Computed values

DFT-PBEsol gives the Ba-Co-Zn-Al compound BaCoZnAl (space group R3m) (+3% biaxial strain in the (11-20) plane) a DOS near EF (about ±0.2 eV) of 0.801 states/eV per atom, a mean carrier speed at the Fermi energy of 3.118 10⁵ m/s, a strain energy Es of 12.46 meV per atom and an average in-plane stress (tensile positive) of 2.884 GPa.
WC predicts that ScNiC2 (scandium nickel carbide) (space group P4/nmm) has a DOS near EF (about ±0.2 eV) of 0.426 states/eV per atom.
MS1 predicts that TiNi4S4 (titanium nickel sulfide) (space group I-42m) has a DOS near EF (about ±0.2 eV) of 0.824 states/eV per atom.
WC gives the Ag-Ga compound Ag3Ga2 (space group C2/m) a DOS near EF (about ±0.2 eV) of 0.267 states/eV per atom.
hybrid DFT (HSE06) gives UNiC2 (uranium nickel carbide) (space group P4/nmm) a DOS near EF (about ±0.2 eV) of 0.266 states/eV per atom, a spin polarisation of the electronic states near the Fermi level of 19.49 % and a max. atomic spin moment ms of 1.457 Bohr magnetons.
optB88-vdW gives the Ta-Al compound Ta2Al3 (space group Cmcm) (at 5 GPa) a DOS near EF (about ±0.2 eV) of 0.554 states/eV per atom.
SOGGA predicts that Cu2SiS4 (space group I-42m) has a DOS near EF (about ±0.2 eV) of 0.713 states/eV per atom.
LDA (VWN) gives Ta5CN4 (space group R-3m) (at 6 GPa) a DOS near EF (about ±0.2 eV) of 0.358 states/eV per atom.
DFT (LDA) gives the Ga-Bi compound GaBi (space group Pm-3m) a DOS near EF (about ±0.2 eV) of 0.529 states/eV per atom and a mean carrier speed at the Fermi energy of 12.45 10⁵ m/s.
DFT-PBEsol gives GaB4As3P2 (space group R3m) a DOS near EF (about ±0.2 eV) of 0.133 states/eV per atom.
hybrid DFT (HSE06) predicts that Ag3Al5 (space group Pmmm) has a DOS near EF (about ±0.2 eV) of 0.318 states/eV per atom.
hybrid DFT (HSE06) predicts that Sn4N2TeSe (space group P-6m2) (remark: doubtful) has a DOS near EF (about ±0.2 eV) of 0.365 states/eV per atom.